{"compound": "β-Si3N4 (0001) with surface densities of 6.0 nm⁻² for NH2 and 6.0 nm⁻² for NH", "system": "surface N atom (bonded to H and Si, and to Hf of the adsorbate; donating an H bond to N; 0.1 Å above the adsorbate-free surface's top heavy atom) beside the adsorbed product of the step N-H* + HfCp(NMe2)3 → N-Hf(C5H5)(NMe2)2* + HNMe2, θ = 0.67 nm⁻²", "method": "r2SCAN ΔSCF on r2SCAN+rVV10 geometries", "remark": "its lab check passed, but had no case like this; the product may have lower forms", "BE(N 1s) relative to E_vac of the surface prior to adsorption (single-line experimental calibration) [eV]": 400.59, "E_B(N 1s) − E_B(substrate N 1s) [eV]": 0.17, "N 1s XPS shift due to initial-state effects, measured from the substrate's own peak [eV]": 0.23, "final-state relaxation term in BE(N 1s) − BE(substrate N 1s) [eV]": -0.06}